First-principles data

Crystal  Symmetry  Theory  Result
Li4IBr2Cl  Pmn21  HSE06 hybrid DFT  calculated smallest valence-to-conduction band separation at the same k-point 5.93 eV; calculated SOC-corrected band gap 5.68 eV; calculated lowest direct energy gap with spin–orbit effects 5.68 eV
Y8AsP3Te3  R-3m  r2SCAN+rVV10  lightness (L*) 57; CIELAB a* (+ red, − green) 2; CIELAB yellow-blue coordinate b* -7; colour coordinate C* (CIELAB) 8
La5BiS4  C2/m  r2SCAN+rVV10  volume per atom 27.3 Å³/atom
KCrV2O7  P2/c  r2SCAN+U shifted to the HSE06 gap  refractive index in the long-wavelength limit 2.15; electronic dielectric constant 4.61; refractive index at 589 nm 2.23; Δn(λ → ∞) 0.188; Δn(589 nm) 0.218; Abbe number (νd) 18
Sc6IrGa5  Cmmm  r2SCAN meta-GGA  intraband plasma frequency 2.55 eV; vF,rms 3.83 ×10⁵ m/s; interconnect figure of merit ρλ 34.2 ×10⁻¹⁶ Ω m²; ħω_p,min 2.43 eV; ωp,max 2.61 eV; best-axis ρλ 31.3 ×10⁻¹⁶ Ω m²
Mo2AsS2  P21/m  r2SCAN meta-GGA  interband imaginary permittivity ε″ at 0.5 eV 28; interband imaginary permittivity ε″ at 0.75 eV 16; interband imaginary permittivity ε″ at 1 eV 10; interband imaginary permittivity ε″ at 1.25 eV 11; interband imaginary permittivity ε″ at 1.5 eV 12; interband imaginary permittivity ε″ at 2 eV 10
Ca2RhHfO6  P21/c  r2SCAN meta-GGA  saturation magnetization 0.097 T; spin polarisation P(EF) -100 %
Rb2Cu2HfSe4  C2/m  r2SCAN+rVV10  calculated lowest direct energy gap with spin–orbit effects 0.07 eV
Cs2Cu2Sb2Se5  P-1  r2SCAN+rVV10  splitting of the top two valence bands 0.21 eV
K2Hg7  P-3m1  r2SCAN meta-GGA  average K Bader charge 0.78 e; average Hg Bader charge -0.22 e
GaSi2Te6  C2/c  r2SCAN+rVV10  resistivity × MFP, worst axis 129 ×10⁻¹⁶ Ω m²
NiAu4Zn3  P4/mmm  r2SCAN meta-GGA  unscreened Drude plasma energy 7.35 eV; lowest bare plasma energy over all polarisations 7.07 eV; plasmonic FOM (−Re ε/Im ε) at 633 nm 1.1; solar absorptance of an opaque sample 24 %; T_vis of a 10 nm film 28 %; hyperbolic bandwidth 0.00 eV